{"compound": "TaNbC2", "space_group": "P-6m2", "system": "-0.8% biaxial strain in the (0001) plane", "method": "GGA-PBE", "V/N [Å^3/atom]": 13.0}
{"compound": "ordered W0.5Mo0.5Sb", "space_group": "P-6m2", "method": "GGA-PBE", "V/N [Å^3/atom]": 20.0}